Computed values

r2SCAN run on amorphous InGaO_x (In/Ga = 1/2), In atom (bonded to 6 O; 3.40 Å from the defect) at interstitial H (charge -1; as a hydroxyl; nearest metals Ga at 2.4 Å, In at 2.8 Å, Ga at 2.9 Å, Ga at 3.1 Å and Ga at 3.4 Å) (remark: such values missed their lab check, which had only other elements; a learned potential made the glass; metals trap two of the electrons, and in HSE06 such forms are almost never as stable as charge +1) finished: QCC C_Q for In-115 = 323 MHz, quadrupole asymmetry parameter η = 0.52